Computed values

We ran harmonic transition-state theory on rev-vdW-DF2 on the elementary step Ir(acac)(CO)₂* → Ir(CO)₂* + acac* on Ir(111) predosed with B to 23.0 per nm² (1.61 nm² cell, acac: acetylacetonate) (remark: this method missed its lab check on clean surfaces' barriers; the layer has a lower arrangement that the search missed; the search may have missed a lower arrangement of the layer; DFT didn't follow the whole path; may be too fast, as any rise to the separated fragments isn't counted) and found that its log10 of the rate constant of the forward reaction in s⁻¹ at 200 °C is 6.7, its log10 of the rate constant of the forward reaction in s⁻¹ at 300 °C is 8.0, its log10 of the rate constant of the forward reaction in s⁻¹ at 400 °C is 8.9 and its reactive sticking coefficient at 300 °C (log10) is 0.0.